Computed values

With DFT-LDA, we obtain for the (110) surface of Ti2Pd2GaSb [I-42d] (8.5 Å film) a work function Φ of 4.10 eV.

With r2SCAN meta-GGA, we obtain for a neutral Si vacancy (site 3 of 3) in Si3CGe2 [Cm] (36-atom cell) a density of states within about 0.4 eV of the Fermi energy of 0.160 states/eV per atom.

With optB88-vdW, we obtain for a 2D form of Nb2CSTe [P3m1] (1 layer) (remark: doubtful) a work function Φ of 5.97 eV.

Calculations on W4Mo4Cr [Fmmm] with PET-OMat-S (machine-learned potential) yield a lowest ω_opt(Γ) (< 0 if imaginary) of 123.4 cm⁻¹.

With DFT (PBEsol), we obtain for Zn11CdS2Se10 [P1] (close pair) (remark: doubtful: the reference from which the result counts may be unsound) a binding energy E_b of the defect pair (negative for attraction) of -0.034 eV.

Calculations on SnGeSc4Te8 [C222] with rSCAN (remark: doubtful: it includes the strain energy of another functional's geometry) yield an energy of mixing ΔE_mix (reference states: GeSc2Te4 and SnSc2Te4, both in space group I-4m2) of -1.908 meV atom⁻¹.

Calculations on InAlGa2As2P2 [Pm] with r2SCAN meta-GGA yield an average volume per atom of 22.8 Å^3/atom.

Calculations on a neutral Te vacancy (site 1 of 4) in MgBeCd2Te4 [Cm] (48-atom cell) with DD-r2SCANH yield a computed maximum bandgap in the neighbourhood of the Fermi energy of 2.699 eV and a computed occupied-unoccupied gap of 2.699 eV.

Calculations on a neutral niobium vacancy (V_Nb) in NbWTe4 [P-3m1] (48-atom cell) with r2SCAN+rVV10 (remark: doubtful: the cells may differ in a second way, such as a distortion that only some of them made, so their differences needn't come from the stated change) yield a maximum host-atom displacement of 0.106 Å.

With HSE06 hybrid DFT, we obtain for TiAg3Zn12 [P4/mmm] a formation energy from the elements of -0.06 eV per atom.

Calculations on the (100) surface of Mo3Al8 [C2/m] (9.0 Å film) with HSEsol yield a computed band-gap energy of 0.00 eV.

With r2SCAN+rVV10, we obtain for a sodium atom occupying a tantalum lattice site (Na_Ta) in Ba2BiTaO6 [R-3] (1 in 4) a ΔE_sub of 8.91 eV.